Calculated properties

formula  case  functional  bond distance d(O–H) for the H with the most positive atomic charge [angstrom]  zero-point energy [kJ/mol]  coordination number of cobalt
[Co(NH₃)₂(H₂O)₄]3+ in water  singlet octahedral complex  B3LYP-D4/C-PCM with no outer waters  0.976  490.5  6